{"formula": "PtAgCuNi", "sg": "Pmmm", "case": "on the lattice of PtAgCuAl", "xc": "DFT-r2SCAN", "mean Fermi velocity [10⁵ m/s]": 3.544, "spin polarisation near the Fermi level [%]": -51.25, "largest spin moment on one atom [μB]": 0.601}
{"formula": "TaMoSe4", "sg": "Cm", "case": "-1% biaxial strain in the (100) plane", "xc": "PBE+D3(BJ)", "volume [Å³ per atom]": 20}